Q: What does HSE06+D3(BJ) give for Bi2SeSTe in Cm, #8?
A: The V/N is 28.0 Å^3/atom.

Task: estimate the TPSS result for HfTeH<sub>2</sub> in R3m.
Answer: V/N 13.7 Å^3/atom

Q: What does DFT-PBEsol give for KHF in C2/m?
A: The V/N is 17.1 Å^3/atom.

Task: estimate the DFT-HSE06 result for Cd<sub>4</sub>Zn<sub>2</sub>SeS<sub>3</sub>Te<sub>2</sub> in C2.
Answer: V/N 27.0 Å^3/atom

Q: What does DFT-PBEsol give for Ga<sub>5</sub>Al<sub>3</sub>N<sub>7</sub>P in P3m1?
A: The V/N is 12.0 Å^3/atom.

Q: What does DFT-r2SCAN give for PNO in Cc ((001) plane strained biaxially by +3%)?
A: The V/N is 13.0 Å^3/atom.

Q: What does r2SCAN+D3(BJ)-ATM give for La<sub>2</sub>Au<sub>4</sub>Zn<sub>3</sub>Cd in C222?
A: The V/N is 21.2 Å^3/atom.

Q: What does DFT-PBEsol give for Hf2GeN4 in I-42d (-1.2% uniaxial strain along [001])?
A: The V/N is 12.5 Å^3/atom.